[r2SCAN+D3(BJ)] InGaSe2 (space group P-6m2, No. 187): unit cell dimension a = 3.883 Å, cell length c = 33.03 Å
[r2SCAN] β-TeO3, Al_Te center, 1 in 8: unit cell dimension a = 4.925 Å, cell length c = 13.17 Å, avg. dopant–NN distance (6 neighbors) = 1.877 Å, ΔV_atom/V_atom = -0.118 %
[r2SCAN] NbRh4Al5 (space group P4/mmm): unit cell dimension a = 2.961 Å, cell length c = 15.84 Å, D_calc = 7.643 g/cc, mean nearest-neighbour (NN) spacing = 2.599 Å, smallest interatomic separation = 2.569 Å
[r2SCAN+D3(BJ)] CdSn7O8 (space group Amm2, No. 38), Bi_Sn center (site 5 of 5), 14.3% Bi: unit cell dimension a = 3.898 Å, b-axis length = 7.380 Å, cell length c = 19.00 Å, avg. dopant–NN distance (4 neighbors) = 2.179 Å, ΔV_atom/V_atom = -0.035 %
[r2SCAN] tetragonal perovskite SrHfO3, In_Hf center, 1 in 6: unit cell dimension a = 5.749 Å, cell length c = 8.331 Å, avg. dopant–NN distance (6 neighbors) = 2.142 Å, ΔV_atom/V_atom = 0.658 %
[r2SCAN] In7P2Sb5 (space group P1, No. 1): unit cell dimension a = 4.505 Å, b-axis length = 7.796 Å, cell length c = 13.48 Å
[r2SCAN] Ta3Pd2 (space group I4/mmm, No. 139): unit cell dimension a = 3.280 Å, cell length c = 15.58 Å, D_calc = 14.98 g/cc, mean nearest-neighbour (NN) spacing = 2.746 Å, average distance from Pd to its 14 nearest neighbors = 2.958 Å
[PBEsol] Pd4AgSn, (100) slab, about 8 Å thick (on the ordered crystal's own axes): unit cell dimension a = 3.891 Å, b-axis length = 5.729 Å, mean nearest-neighbour (NN) spacing = 2.717 Å, thickness d from the bottommost to the topmost atom = 6.807 Å
[PBEsol] Au7CuIn2Sb2 (space group C2/m, No. 12): unit cell dimension a = 5.554 Å, b-axis length = 5.554 Å, cell length c = 16.87 Å
[PBEsol] BaAg2GaGe, (100) slab, about 9 Å thick (on the ordered crystal's own axes): unit cell dimension a = 4.549 Å, b-axis length = 10.78 Å, mean nearest-neighbour (NN) spacing = 2.764 Å, thickness d from the bottommost to the topmost atom = 6.958 Å
[r2SCAN] D03 Fe3Ge, Cr_Ge center, 1 in 8 (remark: doubtful): unit cell dimension a = 5.753 Å, avg. dopant–NN distance (8 neighbors) = 2.466 Å, ΔV_atom/V_atom = 0.042 %
[r2SCAN] Au2In2SnSb (space group P-4m2, No. 115), Bi_Sb center, 1 in 4: unit cell dimension a = 4.739 Å, cell length c = 6.689 Å, avg. dopant–NN distance (4 neighbors) = 2.987 Å, ΔV_atom/V_atom = 0.733 %